## ordered Hf$_{0.5}$Zr$_{0.5}$N (P4/mmm)
PW91 results
density of states within about 0.2 eV of the Fermi energy: 0.309 states/eV per atom
avg. Fermi velocity v$_F$: 10.07 10⁵ m/s

## CoPd$_3$Ge$_2$Si$_2$ (Pm), at a pressure of 9 GPa
DFT-PBEsol results
density of states within about 0.2 eV of the Fermi energy: 0.280 states/eV per atom

## TaReS2Se2 (P3m1)
vdW-DF2 results
density of states within about 0.2 eV of the Fermi energy: 0.758 states/eV per atom
largest local magnetic moment (spin contribution): 0.000 Bohr magnetons

## CaCu5-type lanthanum pentanickel, (0001)-plane biaxial strain: +0.8%
WC results
density of states within about 0.2 eV of the Fermi energy: 1.083 states/eV per atom
degree of spin polarisation around E$_F$: -17.05 %
largest local magnetic moment (spin contribution): 0.275 Bohr magnetons

## HfNiGeSi (Pm)
optB88-vdW results
density of states within about 0.2 eV of the Fermi energy: 0.517 states/eV per atom

## PtNiGeSi (P21/m), +3% uniaxial strain along [100], other dimensions held
DFT-PBE results
density of states within about 0.2 eV of the Fermi energy: 0.367 states/eV per atom
energy relative to the unstrained structure: 9.415 meV per atom
uniaxial stress (+ tensile, − compressive): 6.857 GPa

## Sc$_2$InBN$_4$ (P4/mmm)
rSCAN results
density of states within about 0.2 eV of the Fermi energy: 0.110 states/eV per atom

## Fe$_3$TeO$_6$ (R3)
DFT-PBEsol results
density of states within about 0.2 eV of the Fermi energy: 0.700 states/eV per atom
degree of spin polarisation around E$_F$: -46.28 %
largest local magnetic moment (spin contribution): 3.387 Bohr magnetons